Simulation summary

| formula | space group | method | result |
|---|---|---|---|
| Ir1 Ni2 Pd1 | P4/mmm | r²SCAN | shear modulus G 103 GPa; E 268 GPa; Poisson's ratio σ 0.31; density 13.6 g/cm3; bulk modulus 229 GPa; universal elastic anisotropy index 0.50 |
| Ge3 La1 Pd1 | I4mm | r²SCAN | interband ε_2 at 3 eV 18; interband ε_2 at 5 eV 6.6 |
| TiV3Mo4 | P4/mmm | r²SCAN | lightness in the CIE L*a*b* color space 82; CIE 1976 a* coordinate -2; b* value 3; chroma (C*_ab) 3 |
| La2 Ni1 O6 Os1 | R-3 | r2SCAN+U | m_e* 2.30 m₀ |
| Ba1 Mg3 Pb2 | C2/m | r²SCAN | ħω_p 2.00 eV; root-mean-square Fermi velocity 4.01 ×10⁵ m/s; ρλ 55.8 ×10⁻¹⁶ Ω m²; lowest Drude plasma frequency 1.60 eV; plasma frequency along the direction where it is highest 2.48 eV; best-axis ρλ 42.2 ×10⁻¹⁶ Ω m² |
| Ta1 V5 W4 | P4/mmm | r²SCAN | electronic density of states at the Fermi level N(E_F) 1.01 per eV per atom |
| Hf3 Mn2 Zn1 | P4/mmm | r²SCAN | Hf 5d electron count per atom (filled states) 3.3; DOS-weighted average of E − E_F over occupied Hf 5d states -2.05 eV; Mn 3d electron count per atom (filled states) 5.7; DOS-weighted average of E − E_F over occupied Mn 3d states -2.26 eV; Zn 3d electron count per atom (filled states) 9.9; DOS-weighted average of E − E_F over occupied Zn 3d states -7.41 eV |
| Co1 Mo1 O6 Sr2 | Fm-3m | r2SCAN+U shifted to the HSE06 gap | direct-transition absorption coefficient α(589 nm) 0.00 per μm; maximum theoretical PV efficiency for a 0.5-micrometer-thick absorber (direct absorption only) 8.7 % |
| Ba2 In2 Sn3 | C2/m | r²SCAN | elastic constant C46 -4.6 GPa |
| Ge2 Ir1 Ru1 | Pmc2_1 | r²SCAN | Ge 4p electron count per atom (filled states) 2.6; DOS-weighted average of E − E_F over occupied Ge 4p states -4.25 eV |
| B1 Cl1 Mg2 N2 | Pbca | r²SCAN | elastic constant C11 102 GPa; elastic constant C12 54.1 GPa; elastic constant C13 45.4 GPa; elastic constant C22 136 GPa; elastic constant C23 83.3 GPa; elastic constant C33 116 GPa |
| Ba1 Co1 Ge2 Ni1 | I-4m2 | r²SCAN | elastic constant C11 137 GPa; elastic constant C12 8.5 GPa; elastic constant C13 46.2 GPa; elastic constant C33 70.0 GPa; elastic constant C44 40.5 GPa; elastic constant C66 24.7 GPa |
| Cs2SnO12H6 | P-3 | r2SCAN+rVV10 | electron DOS effective mass 3.4 m₀; conduction band effective density of states N_c at 300 K 1.6e+20 cm^-3; energy separation to the next conduction band 1.05 eV; hole effective mass 7.9 m₀; valence band DOS mass 15 m₀; 300 K effective density of valence-band states N_V 1.5e+21 cm^-3 |
| Ge3 Sc1 | Cmcm | r²SCAN | reflectivity (450 nm) 60 %; reflectivity (550 nm) 64 %; reflectivity (633 nm) 68 %; reflectivity (650 nm) 68 % |
| ScTiPd4 | Cmcm | r²SCAN | reflectivity (450 nm) 54 %; reflectivity (550 nm) 49 %; reflectivity (633 nm) 53 %; reflectivity (650 nm) 52 % |
| Ba4 Cd3 Nd2 Se10 | Cmc2_1 | r2SCAN+rVV10 | splitting of the top two valence bands 0.00 eV |
| As3 Ge2 Te1 Y6 | C2/m | r2SCAN+rVV10 | Y-4d N(E_F) per eV per Y atom 0.26; Ge-4s N(E_F) per eV per Ge atom 0.003; Ge-4p N(E_F) per eV per Ge atom 0.75; As-4s N(E_F) per eV per As atom 0.002; As-4p N(E_F) per eV per As atom 0.13; Te-5s N(E_F) per eV per Te atom 0.001 |
| Ga2 Sr1 Y1 Zn2 | P-3m1 | r²SCAN | distance between the nearest zinc and gallium atoms 2.57 Å; distance between the nearest yttrium and zinc atoms 3.02 Å; distance between the nearest strontium and gallium atoms 3.44 Å |
| Ba2PdGa4Ge3 | P-4m2 | r²SCAN | electronic density of states at the Fermi level N(E_F) 0.32 per eV per atom |
| Eu1 Na1 P2 Pt2 | P6_3/mmc | r²SCAN | mean atomic volume 20.3 Å³/atom |
| Mg4 Sc5 Y1 | P4/mmm | r²SCAN | average QTAIM charge of Y 0.63 e; average QTAIM charge of Sc 0.63 e; average QTAIM charge of Mg -0.90 e |
| Ca1 Rh5 Y4 | P4/mmm | r²SCAN | ε′(633 nm) -5.3; dielectric loss factor ε″ at 633 nm wavelength 8.9 |
| C5H15NO6P2 | P-1 | r2SCAN+rVV10 | bulk-to-shear modulus ratio 1.75; longitudinal sound velocity v_L 3.70 km s⁻¹; shear wave velocity 2.11 km s⁻¹; Debye velocity 2.34 km s⁻¹; θ_Debye 343 K; lower limit of lattice thermal conductivity 1.1 W/(m·K) |
| Na3Zn4F12 | Im-3 | r²SCAN | Zn 3d electron count per atom (filled states) 9.9; DOS-weighted average of E − E_F over occupied Zn 3d states -3.60 eV; F 2p electron count per atom (filled states) 5.8; DOS-weighted average of E − E_F over occupied F 2p states -2.51 eV |